Calculated properties

With r²SCAN, we obtain for Mg5Au2In2 (Cmce) a reflectivity (450 nm) of 83 %, a reflectivity (550 nm) of 83 %, a reflectivity (633 nm) of 82 % and a reflectivity (650 nm) of 82 %.